DFT results

r2SCAN+rVV10 gives the reaction O-H* + Ru(EtCp)(dmpd) → O-Ru(EtCp)* + Hdmpd (first ligand exchange; dmpd = 2,4-dimethylpentadienyl) on α-cristobalite SiO<sub>2</sub>(101) terminated by 4.9 non-geminal single silanol groups per nm² (cell cross-section 1.63 nm² parallel to the surface) a zero-point energy correction to the activation energy from the adsorbed state of -0.03 eV, a zero-point energy correction to the transition-state energy relative to the separated reactants of -0.02 eV, a ΔE<sub>ZPE</sub> of adsorption, prior to reaction of 0.00 eV and a change in the reaction energy on including ZPE, for separated reactants going to separated products of -0.02 eV.

r2SCAN+rVV10 gives the etch step (*O)2(*SiH)SiF + HF(g) + H2O(g) → (*O)2SiF2 + *SiH2 + H2O(g) (HF breaking the Si-Si dimer bond, with H2O as the proton's relay; O inserted in two of its back bonds) on Si(100)-(2×1):H with one H on each dimer atom (simulation cell with a 1.18 nm² cross-section parallel to the surface) a zero-point correction to the activation barrier from the adsorbed state of -0.01 eV, a zero-point energy correction to the transition-state energy, relative to the separated reactants of 0.16 eV, a zero-point vibrational energy correction to the coadsorption energy of both reactants before reaction of 0.17 eV and a zero-point correction to ΔE<sub>r</sub>, non-interacting reactants to non-interacting products of 0.04 eV.

r2SCAN+rVV10 gives the etch step (*Ge)2(*SiH)GeH + HCl(g) → (*Ge)2GeHCl + *SiH2 (HCl breaking the Ge-Si dimer bond) on Si<sub>0.5</sub>Ge<sub>0.5</sub>(100)-(2×1) with one H per dimer atom (simulation cell with a 1.22 nm² cross-section parallel to the surface) (remark: one random arrangement of the alloy) a zero-point correction to the activation barrier from the adsorbed state of -0.05 eV, a zero-point energy correction to the transition-state energy, relative to the separated reactants of -0.03 eV, a zero-point vibrational energy correction to the adsorption energy before reaction of 0.01 eV and a zero-point correction to ΔE<sub>r</sub>, infinitely separated reactants to product of 0.06 eV.